Calculated properties

## Al at the bcc Mo Σ5 (210)[001] symmetric tilt GB, substituting on the most open Mo site, one solute atom per 0.89 nm²
r²SCAN results
remark: this method missed its lab check
impurity segregation energy with respect to the substitutional position in bulk Mo (negative = attractive): 0.00 eV